formula, symmetry, method, result
Mg3Pd20Si6, Fm-3m, DFT (r2SCAN), interband contribution to ε_2 at 3 eV 9.0; interband contribution to ε_2 at 5 eV 5.9
rhombohedral Zr2Rh3Sn2, R3m, DFT (r2SCAN), magnetic moment 0.1 μ_B/atom
tetragonal SmFeSi, P4/nmm, DFT (r2SCAN), orbital-resolved DOS at E_F for Sm 5d (eV⁻¹ per Sm atom) 0.90; orbital-resolved DOS at E_F for Fe 3d (eV⁻¹ per Fe atom) 0.83; orbital-resolved DOS at E_F for Si 3p (eV⁻¹ per Si atom) 0.13
Ti2I3Cl3, Pm, r2SCAN+U+rVV10, mean atomic volume 32 Å³ per atom